## largely disordered Ru3Pb on amorphous HfO2, with 2 interfacial O atoms per nm²
DFT (r2SCAN) results
remark: a learned potential made the glass; this method failed its lab check
effective work function of the metal on the dielectric: 4.776 eV

## GaN channel with an amorphous P0.8Dy0.2O1.67N0.42 dielectric
r²SCAN with hybrid band edges results
remark: a learned potential made the glass; 4f levels left out
ΔE_v (barrier for holes): 0.778 eV